B-site Pb in cubic BAs (#216) was studied in HSE, where its nearest-neighbour Pb–As distance, charge state +1 equals 2.44 Å and its Pb off-site displacement, q = +1 equals 0.07 Å.